DFT results

* H/Si(100)-(2×1) (two H per dimer, one on each atom), one impact of a neutral 25 eV Xe atom, incident at 0° to the surface normal, trajectory 1.92 Å and 0.14 Å from two Si atoms at depths of 1.2 Å and 2.5 Å below the top respectively, 0 K slab: RPBE on r²SCAN geometries (remark: not checked against measurements; not converged with the k-mesh; one trajectory, not a mean) lasting energy change (of the relaxed slab holding the Xe and whatever left it, at rest, over the untouched slab and the free projectile) 11.70 eV